Computed values

r²SCAN with a full core hole run on amorphous Ga-Zn oxide (Ga:Zn = 1:5), O atom (neighbours Ga at 1.87 Å (which has 4 O), Zn at 2.00 Å (4 O), Zn at 2.06 Å (3 O), Zn at 2.08 Å (4 O)), defect-free, quenched sample 1, 1 eV broadening, energy scale calibrated to ZnO's measured peak (remark: not checked against measurements; a learned potential made the glass) finished: O K-edge XAS cross section at the maximum of the sole peak = 1.18 Mb